With r²SCAN, we obtain for InScY₂N₄ in Cmmm (-2% [010] uniaxial strain) a V/N of 13 Å³ per atom.